Calculated properties

At the r²SCAN+rVV10 level, thallium indium disulfide (space group No. 227) shows a lowest optic-mode frequency ω_opt,min of 43 cm-1 and a highest optical phonon frequency for q → 0 including the nonanalytic term of 278 cm-1.
At the DD-r²SCANH level, NaP5 (space group P21/m) shows a calculated energy band gap of 1.7 eV.
At the PBEsol level, YTh₃ (space group No. 187) shows a lowest Γ-point optical vibrational wavenumber of 37 cm-1, an ω_max(Γ) without LO-TO splitting of 126 cm-1 and an Y vibrational wavenumber (in phase with its own images) of 79 cm-1.
According to phonons alone in PBEsol, at 300 K, ThPdGa₂ (space group No. 63) has an electron MFP at 300 K of 14.6 nm.
At the r2SCAN level, Li4(BH4)Cl3 (space group P63cm) shows a high-frequency dielectric constant of 2.42, a lowest Γ-point optical vibrational wavenumber of 23 cm-1 and a highest optical phonon frequency for q → 0 including the nonanalytic term of 2493 cm-1.
At the r2SCAN level, Li₅NCl₂ (space group No. 187) shows a heat of formation of -1.2 eV/atom.
At the isotropic Eliashberg theory in PBEsol level, LaCuGa₃ (space group No. 107) shows a superconducting critical temperature T_c from the isotropic Eliashberg equations of 0.1 K.
At the HSE06 level, MoO₂Cl₂·H₂O (space group No. 31) shows a calculated lowest direct bandgap of 3.56 eV.
At the r²SCAN+rVV10 level, TiB2O5 (space group Amm2) (remark: without LO-TO splitting) shows a highest Γ-point phonon frequency of 1420 cm-1.
According to r2SCAN, CuSiAsS (space group Pca21) has a mean atomic volume of 19 Å3/atom.
At the a calculation of effective masses (r²SCAN on HSE06+D3's structure, without spin-orbit coupling) level, MoTeSe (space group No. 186) shows a minimum eigenvalue of the hole effective-mass tensor of 0.79 m_e, a largest principal effective mass of holes of 2.45 m_e, a VB1–VB2 splitting at the VBM of 0.35 eV, a minimum CB to CB+1 separation ΔE_min around the CBM of 0.62 eV and a minimum energy spacing between the highest and second-highest valence bands near the band edge of 0.01 eV.
According to r2SCAN, Ag3Tl7 (space group P63mc) has a heat of formation of 0.1 eV/atom.